Computed values

Compound, System, Theory, Remark, Result
GeO2 in non-crystalline form, "reaction Ge-O + HCl → Ge-Cl + H-O of one molecule with one Ge-O bond, one bond selected for low E_product, r = 1.74 Å, θ(Ge–O–Ge) = 136°, nearest neighbors of attacked Ge: 4 O, of leaving O: 2 Ge", r2SCAN+rVV10, a learned potential made the glass, zero-point contribution to the precursor-state energy (referenced to the gas-phase molecule and pristine glass) 0.05 eV
borophosphosilicate glass with three B and two P to 14 Si (modelled as Si28B6P4O75), "reaction Si-O + HCl → Si-Cl + H-O of one molecule with one Si-O bond, at one 1.6 Å bond picked for a low product, with the attacked Si bonded to 4 O, and the leaving O to 1 B and 1 Si at an angle of 140° to the bond", r2SCAN+rVV10, the glass is a bond-switching model, zero-point contribution to the precursor-state energy (referenced to the gas-phase molecule and pristine glass) 0.06 eV; zero-point contribution to the energy of reaction (referenced to the isolated molecule and pristine glass) 0.16 eV
Si2N2O in non-crystalline form, "reaction Si-O + CH3OH → Si-OCH3 + H-O of one molecule with one Si-O bond, a single typical 1.61 Å bond between the attacked Si (bound to 3 O, 1 N) and the leaving O (bound to 2 Si, bond angle 114°)", r2SCAN+rVV10, a learned potential made the glass, zero-point contribution to the precursor-state energy (referenced to the gas-phase molecule and pristine glass) 0.17 eV
WO3 in non-crystalline form, "reaction W-O + H2S → W-SH + H-O of one molecule with one W-O bond, one bond chosen as representative, 1.93 Å long, coordination 6 O at the attacked W and 2 W at the leaving O, angle at that O 109°", r2SCAN+rVV10, "a learned potential made the glass; its cells are open ones, with large voids", zero-point contribution to the precursor-state energy (referenced to the gas-phase molecule and pristine glass) 0.04 eV
a-Si:H with 10 at.% H (H12Si108 model), "reaction Si-Si + HCl → Si-Cl + H-Si of one molecule with one Si-Si bond, at one representative 2.41 Å bond, attacked Si coordinated to 4 Si, leaving Si coordinated to 4 Si at 90°, 107° and 118° to that bond", r2SCAN+rVV10, a learned potential made the glass; some cells of the glass have a lower form, zero-point contribution to the precursor-state energy (referenced to the gas-phase molecule and pristine glass) 0.00 eV; zero-point contribution to the energy of reaction (referenced to the isolated molecule and pristine glass) 0.06 eV
silicon-rich amorphous SiN:H network in which H makes up 13% of the atoms (Si52N56H16 cell), "reaction Si-H + HBr → Si-Br + H2 of one molecule with one Si-H bond, at one 1.5 Å bond picked for a low transition state and for a low product, with the attacked Si bonded to 1 H, 2 N and 1 Si, and the leaving H to 1 Si", r2SCAN+rVV10, the glass is a bond-switching model, "zero-point contribution to the precursor-state energy (referenced to the gas-phase molecule and pristine glass) 0.03 eV; ZPE(TS) − ZPE(free gas) − ZPE(empty glass) 0.01 eV; reaction zero-point correction ΔZPE (vs. free gas and empty glass, by-product outgassed) -0.09 eV"